r²SCAN gives WCo5 in P-62m (on the lattice of CuCo5) a magnetization M of 0.97 Bohr magnetons per atom. r²SCAN predicts that HfNbTa2Ge2 in #63 (at 5 GPa) has a V/N of 17.3 Å³ per atom. HSE12s gives MoW2Co in #40 (remark: doubtful) a V/N of 15.0 Å³ per atom. LDA predicts that InSnTe3 in P-31m has a D(E) averaged from about 0.2 eV below to about 0.2 eV above EF of 0.109 states/eV per atom, a polycrystalline shear modulus in the Voigt-Reuss-Hill approximation of 10.96 GPa, a Hill-averaged Young's modulus of 28.82 GPa, an elastic stiffness c11 of 69.81 GPa, an elastic stiffness c12 of 24.34 GPa and an elastic stiffness c13 of 11.67 GPa.